Within HSE06 hybrid DFT, a Ba atom occupying a Rb lattice site (Ba_Rb) in RbTlS (space group R3m) (1 in 12) is found to have a computed widest band gap in the vicinity of the Fermi level of 1.423 eV, a computed occupied-unoccupied gap of 0.596 eV, a total spin moment per cell of 1 μ_B and a largest single-site spin moment (m_max) of 0.073 μ_B. Within r2SCAN meta-GGA, a neutral vacancy on the Os sublattice (V_Os) in Rb₂OsO₂F₄ (space group C2/m) (36-atom cell, from the pure elements) is found to have a formation energy E_f of 7.87 eV.